Computed values

When Sr2GeO4 in P2_1/c, #14 is calculated with r2SCAN with HSE06 band edges, the p-type doping limit above the VBM is 1.19 eV and the depth of the n-type pinning level below EC is 0.79 eV.